First-principles data

optB86b-vdW predicts that a bilayer of WSSe (Se-W-S from the bottom) on MoSSe (S-Mo-Se from the bottom) in AbA BcB stacking (stacking sequence read from the bottom up, capital letters denote anions, lattice-matched by strain) (remark: not checked against measurements) has a dipole potential step (upper vacuum relative to lower vacuum) of 20.9 mV, a frequency of the shearing vibration between rigid layers of 16.6 cm^-1 and an interlayer breathing mode frequency in the rigid-layer approximation of 28.9 cm^-1.
HSE06 at r2SCAN's lattice predicts that interstitial N next to interstitial N in diamond cubic Si (Fd-3m) (charge 0, C2h symmetry, local vibrational mode: the highest of 8, shared by the defect's N and N) has an ω<sub>harm</sub> (64-site cell, 1 k-point) of 1091 cm^-1.
rev-vdW-DF2 predicts that the reaction BCl* → B* + Cl* on Ni(111) has a r(B···Cl) of the scissile bond in the transition structure of 2.30 Å, a TS imaginary mode frequency with a frozen slab (absolute value) of 148 cm^-1, a q<sub>ads</sub>(TS), net Bader charge of -0.23 e and a zero-point energy correction to the forward activation energy of -0.02 eV.
r2SCAN+rVV10 predicts that the reaction O-H* + HfCl4 → O-HfCl3* + HCl (first ligand exchange) on hydroxylated monoclinic ZrO<sub>2</sub>(-111) with 4.5 bridging OH/nm² (1.33 nm² simulation cell) (remark: a more strongly bound state lies off this path) has a zero-point vibrational contribution to the activation energy out of the adsorbed precursor state of -0.03 eV and a change in zero-point energy on adsorption, before reaction of 0.04 eV.
ωB97M-V//ωB97X-D3(BJ) predicts that the gas-phase bond fission of IrOCl yielding IrO + Cl (remark: not checked against measurements; a ground state's spin is unsure) has a bond dissociation energy (BDE) at 0 K of 4.00 eV.
optB88-vdW//rev-vdW-DF2 predicts that AlHI<sub>2</sub>(ads) on IrAl(110) with Al/Ir termination (remark: the same calculation in rev-vdW-DF2 missed its lab check on binding energies; a bond is so stretched that an adsorbate may be little more than its pieces; some starts fell apart, so it may be short-lived) has a ΔG of adsorption at 200 °C and a pressure of 10 Pa, harmonic adsorbate model of -1.86 eV, a ΔG of adsorption at 300 °C and a pressure of 10 Pa, harmonic adsorbate model of -1.60 eV and a ΔG of adsorption at 400 °C and a pressure of 10 Pa, harmonic adsorbate model of -1.33 eV.
transition-state theory on rev-vdW-DF2//r2SCAN+rVV10 predicts that RuO4 adsorbed on a full inhibitor layer of methanesulfonic acid (bound by MeSO3H → CH3SO3* + ½ H2; 5.4 per nm²), less one molecule per cell, on Cu (111), bare (1.48 nm² surface unit cell, gas-phase pressure of 10 Pa) (remark: not checked against measurements; the inhibitors move aside, over an unknown barrier; the reference layer relaxed to a lower form; with estimated vibrations) has a log10(equilibrium coverage) of the molecularly adsorbed species at 250 °C, as a fraction of sites and with reactions neglected of -1.1.
B2GP-PLYP-D3(BJ)//ωB97X-D3(BJ) predicts that the gas-phase ion-pair formation e⁻ + WFCl3 → WFCl2⁺ + Cl⁻ + e⁻ (remark: not checked against measurements; a ground state's spin is unsure) has a 0 K thermochemical threshold energy of 8.56 eV.